PBEsol run on TiVMo2O6 (R3) (remark: doubtful) finished: ΔH_f = -2.2 eV/atom
PBEsol run on Na2CuTlF6 (Fm-3m) finished: density of states within about 0.2 eV of the Fermi energy = 0.265 states/eV per atom, spin polarization near E_F = -72.38 %, largest on-site spin moment = 0.291 μ_B
PBEsol run on Ba2Al2O5 (P4/mmm) (remark: without LO-TO splitting) finished: maximum zone-center phonon frequency (no LO-TO splitting) = 799 cm^-1
PBEsol run on Zn2HfZrN4 (P2/m) finished: Θ_D (elastic) = 367.7 K
SCAN run on cotunnite HfO2 (Pnma), +2% uniaxial strain along [010] finished: median optical transition energy E_med = 9.352 eV
PBEsol run on MgLa2Co2 (Cmmm), +1.2% uniaxial strain along [001] finished: a = 3.933 Å, lattice parameter b = 14.24 Å, unit cell dimension c = 4.087 Å, density = 6.093 g/cm3, mean nearest-neighbour distance = 2.672 Å, minimum first-shell coordination distance d_min of Mg = 3.034 Å
DD-RSH-CAM run on antimony pentachloride (P6_3/mmc) finished: computed energy gap = 5.2 eV
LDA run on C10H8ClP3 (P-1) finished: m_e* = 2.30 m_0
OFR2 run on Sr3Cu2Fe2O5S2 (I4/mmm), (001) biaxial strain, ε = +2% finished: net magnetic moment μ = 0.6 μB per atom
r2SCAN+D3(BJ) run on C8H4N2 (P21/c), at 3 GPa finished: m_e* = 1.27 m_0
rVV10 run on CdSnSSe (Pmm2) finished: density of states within about 0.2 eV of the Fermi energy = 0.237 states/eV per atom
PBEsol run on AgFe2GaTe4 (P1) (remark: not the ground state) finished: density of states within about 0.4 eV of the Fermi energy = 0.958 states/eV per atom, spin polarization near E_F = -55.85 %, largest on-site spin moment = 2.910 μ_B, energy difference ΔE with respect to the I-42m ordered configuration = 3.864 meV per atom
BEEF-vdW run on Pd8Ga6SnGe (R3), -0.5% biaxial strain in the (0001) plane finished: cell volume per atom = 16 Å3/atom
PBEsol0 run on In2Al5Sb6As (R3m) finished: computed direct band gap = 1.285 eV
PBEsol run on Ca6SnSiO2 (P4/mmm) finished: ΔH_f = -1.6 eV/atom
HSE06 run on Nb4Mn (I4/m) finished: ΔH_f = 0.3 eV/atom
HSE06 run on Ni2AuSn2 (P3m1) finished: density of states within about 0.2 eV of the Fermi energy = 0.275 states/eV per atom
r2SCAN+D3(BJ) run on C4H6O2 (Fdd2) finished: computed direct band gap = 5.381 eV
r2SCAN run on Ti5Co4Pt (P4/mmm) finished: density of states within about 0.2 eV of the Fermi energy = 0.704 states/eV per atom, spin polarization near E_F = 53.61 %, largest on-site spin moment = 1.197 μ_B
HSE06@PBE run on Ga2Al2Se3S (P3m1), at 3 GPa finished: computed direct band gap = 2.341 eV
SevenNet-0 (machine-learned potential) run on PbTl2Se2O8 (R-3m) (remark: without LO-TO splitting) finished: maximum zone-center phonon frequency (no LO-TO splitting) = 828 cm^-1
MACE-MPA-0 (machine-learned potential) run on Ni2MnFe (Pmmm) finished: ΔH_f = 0.0 eV/atom
PET-MAD-S 1.6 (machine-learned potential) run on Cu8In3Sn (R3m) finished: C44 = 32.38 GPa, Poisson's ratio (Voigt–Reuss–Hill average) = 0.339, longitudinal acoustic velocity (polycrystalline average) = 4.002 km s⁻¹, transverse acoustic velocity v_T in polycrystalline form = 1.976 km s⁻¹, Θ_D (elastic) = 269.1 K
r2SCAN run on Ti3Cu2In3 (P-62m) (remark: doubtful) finished: ΔH_f = -0.2 eV/atom
HSE12s run on Li4Cu3 (I4/mmm) finished: density of states within about 0.2 eV of the Fermi energy = 0.332 states/eV per atom
PBEsol run on TaMn2P2 (I4/mmm) finished: cell volume per atom = 12 Å3/atom
optPBE-vdW run on chromium gallium carbide MAX phase, (0001) biaxial strain, ε = -3% finished: density of states within about 0.2 eV of the Fermi energy = 0.789 states/eV per atom, strain energy = 20.11 meV per atom, half-trace of the in-plane stress tensor (compression negative) = -10.23 GPa
HSE06 run on Pd2Pt6In (Imm2), (100) biaxial strain, ε = +2.25% finished: density of states within about 0.2 eV of the Fermi energy = 0.652 states/eV per atom, strain energy = 4.828 meV per atom, half-trace of the in-plane stress tensor (compression negative) = 2.543 GPa
PBEsol run on Fe4IrGa5 (P4/mmm) finished: density of states within about 0.2 eV of the Fermi energy = 0.899 states/eV per atom, spin polarization near E_F = -65.63 %, largest on-site spin moment = 0.835 μ_B, MAE (positive for easy axis) = 0.021 meV per atom, uniaxial magnetocrystalline anisotropy constant K_u (positive for easy axis) = 0.281 MJ/m³, orbital magnetic moment μ_L of the most magnetic species = 0.036 μ_B
HSE06+D3 run on carbon dioxide (Pbcn), (100) in-plane biaxial strain of -2.25%, no out-of-plane cell relaxation finished: mean nearest-neighbour distance = 1.162 Å, minimum first-shell coordination distance d_min of C = 1.162 Å, first-shell C bond distance (max.) = 1.162 Å
GAM run on silver tetracyanoborate (P-43m), (001) biaxial strain, ε = -1.6% finished: cell volume per atom = 20 Å3/atom
PBEsol run on Ti3Ni3PtAs4 (Cm) finished: directional harmonic mean hole mass ⟨1/m_h*⟩⁻¹ = 1.300 m_0